1. orthorhombic FeMo5Co (space group Amm2): MACE-MPA-0 (machine-learned potential) (remark: doubtful: the cell and its end members may not have kept one structure) mixing enthalpy with respect to I4/mmm Fe6Co and I4/mmm Mo6Co 100.7 meV per atom